- Sc2Pt2Ga3Si (#8): DFT-r2SCAN average volume per atom 16 Å³/atom
- Li4Pt2PbGe (P-4m2): DFT-r2SCAN average volume per atom 15 Å³/atom
- Sr3Pd2Al (#14): DFT-r2SCAN average volume per atom 29 Å³/atom
- Ca4Cu2Au5 (#10): DFT-r2SCAN average volume per atom 22 Å³/atom
- NaBiGe2Cl8 (#2): r2SCAN+rVV10 average volume per atom 27 Å³/atom
- MgGa2Cl8 (#15): r2SCAN+rVV10 average volume per atom 25 Å³/atom
- RbAgPuTeSe2 (#11): r2SCAN+rVV10 average volume per atom 31 Å³/atom
- La3LuBeS7 (#173): DFT-r2SCAN average volume per atom 24 Å³/atom